According to r2SCAN ΔSCF on HSE06 geometries, a Si atom (bonded to 2 O at 1.62 to 1.64 Å, 1 F at 1.67 Å and 1 N at 1.73 Å; bonded to the added F; 1.8 Å into the amorphous Si4O5N2 from the interface) at an O vacancy with added F (charge +1; 0.3 Å into the amorphous Si4O5N2 from the interface) in a stack of Si4O5N2 on Si(001) (remark: atoms' shifts narrowly missed their lab check; one small model of the interface; a final state kept from drawing electrons into an empty level; the frozen core made Si's shifts 12% too large in test molecules) has a defect-induced shift in the Si 2p binding energy of the same atom of 1.31 eV.

At the RPBE//rev-vdW-DF2 level, the reaction Ir(hfac)(CO)2(g) + 1/2 SiH4(g) → Ir(s) + 1/2 SiH3OC(CF3)(CHC(CF3)(O))(g) + 1/2 Hhfac(g) + 2 CO(g) (Hhfac: hexafluoroacetylacetone (enol), hfac: hexafluoroacetylacetonate) (remark: this method missed its lab check, putting depositions too far uphill) shows an electronic reaction energy ΔE$_{r}$ of 1.18 eV, a ΔG$_{rxn}$ (200 °C, each gas at 1 bar) of -0.04 eV, a ΔG$_{rxn}$ (300 °C, each gas at 1 bar) of -0.28 eV and a ΔG$_{rxn}$ (400 °C, each gas at 1 bar) of -0.52 eV.

At the HSE06 level, the complex formed by antisite Ga on the As sublattice and the As vacancy ($\mathrm{Ga_{As}}$–$\mathrm{V_{As}}$) in zinc-blende gallium arsenide (charge 0, spin 1/2, about C1 symmetry, nucleus: Ga with 3 As at 2.50 to 2.63 Å and 1 Ga at 2.80 Å, 5.2 Å from the atom with the most spin) shows an integrated spin magnetization in the atom's Voronoi volume of -0.006 electrons, a s-orbital spin population in the atom's PAW sphere of -0.004 electrons, a l = 1 component of the spin population in the atom's PAW sphere of -0.003 electrons and a d-orbital spin population in the atom's PAW sphere of 0.001 electrons.

According to HISS, interstitial O near the interface of HfO2 on Si(001) (7.1 Å into the amorphous HfO2 from interface 2, the lower (001) face of Si against HfO2, bonded to 2 Hf + 1 O at charge 0, bonded to 3 Hf at charge -2, Fermi level at the VBM of Si, against O2 molecules) (remark: one site in one model; not checked against measurements) has a defect formation energy in charge state 0 of 1.10 eV.

According to BEEF-vdW on rev-vdW-DF2 geometries, an ordered monolayer of the carboxylic acid C5H10O2 (R-COOH → RCOO* + ½ H2, R = butyl) on pristine Ni(111) (remark: not checked against measurements; a small difference, which magnifies errors) has a reaction energy ΔE$_{r}$ per molecule inserted into the monolayer (from 3.85 to 4.81 molecules/nm², negative if downhill) of -0.9 eV and a reaction energy ΔE$_{r}$ per molecule inserted into the monolayer (from 4.81 to 5.50 molecules/nm², negative if downhill) of 0.5 eV.

At the r²SCAN level, the complex formed by substitutional Ca on the Hf site and the O vacancy ($\mathrm{Ca_{Hf}}$–$\mathrm{V_{O}}$) in monoclinic hafnium oxide (space group P2$_{1}$/c, #14) (O site with 3 Hf ligands, mean bond length 2.08 Å, net spin moment 0 μB when the charge is +2 and 1 μB when it is +1, metastable geometry at charge +1) (remark: one charge is never the lowest (negative U); the carrier changes its orbital on the way; one vibration describes it poorly; the host also self-traps holes; from an extrapolated curve; such barriers missed their lab check, and real ones can be far lower) shows a nonradiative hole capture barrier in the Marcus approximation, charge state +1 before capture of 0.77 eV.

According to harmonic transition-state theory on optB88-vdW//rev-vdW-DF2, CH$_{3}$CHCHCH$_{2}$* → CH$_{2}$CHCHCH$_{2}$* + H* on Rh(100) (remark: the same calculation in rev-vdW-DF2 missed its lab check on barriers) has a log10 of the rate constant of the forward reaction in s⁻¹ at 200 °C of 9.3, a log10 of the rate constant of the forward reaction in s⁻¹ at 300 °C of 9.8, a log10 of the rate constant of the forward reaction in s⁻¹ at 400 °C of 10.2 and a log10(k$_{rev}$/s⁻¹) at 300 °C, per site at unit coverages of 6.1.

According to ωB97M-V/SMD//B3LYP-D4, aqueous H$_{2}$O$_{2}$–HCl oxidation of the Ge–H bond of GeH(SiH$_{3}$)$_{2}$–H as a molecular model of SiGe (one-step oxidation mechanism, with 3 additional explicit waters, etchant as a preformed complex at 1 M) (remark: this method missed its lab check; B3LYP-D4 and ωB97M-V disagree, so the saddle may be misplaced; ωB97M-V's barriers for Ge and SiGe are far above those from measured etch rates) has a free energy of activation ΔG$_{act}$ (25 °C, max. rise from reactants or any prior minimum) of 129.6 kJ/mol and a log10(k$_{Eyring}$/s⁻¹) per bond at 25 °C with 1 mol/L pre-associated etchant of -9.9.

At the r²SCAN level, a Ga atom (bonded to 5 O; 2.73 Å from the defect) at interstitial H (charge -1; as H on metal; nearest metals Ga at 1.6 Å, Ga at 2.7 Å, Ga at 3.2 Å, Ga at 3.2 Å and Zn at 3.4 Å) in amorphous Ga-Zn mixed oxide with a molar Ga-to-Zn ratio of 5:1 (remark: not checked against measurements; a learned potential made the glass; usually not the lowest form at this charge; includes a lasting rearrangement of the glass; without the cell's charged background, about 0.2 eV higher per unit of positive charge; with the core hole its sign may differ) shows a ΔE$_{B}$(Ga 1s, initial state) with respect to the pristine-film Ga average of -0.24 eV and a change in the atom's initial-state Ga 1s binding energy on introducing the defect of 0.01 eV.

According to r²SCAN, an O atom (bonded to 1 In and 3 Zn; 3.86 Å from the defect) at interstitial H (charge +1; as a hydroxyl; nearest metals Zn at 2.4 Å, Zn at 2.5 Å, Zn at 2.5 Å, Zn at 2.7 Å and In at 3.2 Å) in amorphous In-Ga-Zn oxide (In:Ga:Zn = 1:1:4) (remark: not checked against measurements; a learned potential made the glass; without the cell's charged background, about 0.2 eV higher per unit of positive charge; with the core hole its sign may differ) has a ΔE$_{B}$(O 1s, initial state) with respect to the pristine-film O average of 0.43 eV and a change in the atom's initial-state O 1s binding energy on introducing the defect of 0.02 eV.

According to r2SCAN+rVV10, a C atom (bonded to 2 O and C, and to Si of the surface) of intact adsorbed acetic acid on pristine β-Si$_{3}$N$_{4}$(10$\bar{1}$0) (adsorbed at an areal density of 0.76/nm²) (remark: at best metastable, as a reacted form is lower; a bond of the surface opens) has a distance from C to its nearest bonded O neighbour of 1.40 angstrom, a maximum C–O bond length of 1.50 angstrom, a carbon–carbon bond length of 1.50 angstrom, an adsorbate–surface C–Si bond length of 1.94 angstrom and a z − z(top heavy atom of the adsorbate-free surface) of 2.2 angstrom.

According to r²SCAN, a Zn atom (bonded to 4 O and 1 H; to 6 O without the defect; 2.05 Å from the defect) at an O vacancy holding two H (charge 0; as two H on metals; the missing O was bonded to 2 Ga and 1 Zn; nearest metals Ga at 1.7 Å, Zn at 2.6 Å, Ga at 2.6 Å, Ga at 3.1 Å and Ga at 3.1 Å) in amorphous mixed oxide of indium, gallium and zinc in the atomic proportions 1:2:1 (remark: such values missed their lab check; a learned potential made the glass; includes a lasting rearrangement of the glass) has a nuclear quadrupole coupling constant C_Q of ⁶⁷Zn of 18.6 MHz and a quadrupolar asymmetry parameter η$_{Q}$ of 0.65.